1. LiVSe2 (R3m), (11-20) surface, 10.1 Å film: GGA-PBEsol surface energy γ 0.92 J/m^2
2. Ag2Cu3 (P4/mmm), (100) surface, 9.7 Å film: HISS (remark: doubtful: it includes the strain energy of another functional's geometry) surface energy γ 1.12 J/m^2